Computed values

crystal; space group; method; remark; formation energy [eV per atom]
orthorhombic CuAuGe2; Pmn21, #31; RPBE; doubtful: it includes the strain energy of another functional's geometry; 0.13